Calculated properties

Ni2AuIn (space group P6mm), (10-10) surface, 10.2 Å film; HSEsol (remark: doubtful: it includes the strain energy of another functional's geometry); surface energy γ 1.28 J m⁻²
LaRhAl11 (space group P-1), neutral Al vacancy (next to 12 Al, 1 La and 1 Rh), 26-atom cell; DFT-HSE06; DOS near E_F (about ±0.4 eV) 0.315 states/eV per atom